First-principles data

crystal; case; functional; shortest Ru–O bond distance to the departing ligand in the reactant [Å]; maximum Ru-O distance to the leaving ligand in the reactant [Å]; total Wiberg-Mayer bond order to the leaving ligand; Bader charge of the leaving ligand in the reactant [e]; De to unrelaxed fragments [kJ mol⁻¹]
the gas-phase reaction Ru(hfac)3 → Ru(hfac)2 + hfac; hfac: hexafluoroacetylacetonato; PBE0-D3(BJ); 1.987; 2.009; 0.90; -0.58; 480